First-principles data

When a surface Hf atom (bonded to 5 O, and to O of the adsorbate; 3.1 Å below the adsorbate-free surface's top heavy atom) beside reacted CO2 (turned into CHO3 (with OH from the slab, on Hf)) on amorphous HfO2 with 6.7 OH per nm² (coverage 0.84 per nm²) is calculated with r2SCAN on r2SCAN+rVV10 geometries (remark: one small patch, and a learned potential made the glass; other products may be lower), the Bader charge of Hf (ground state) is 2.66 e and the Bader charge of Hf (with the core hole, counting its charge) is 2.80 e.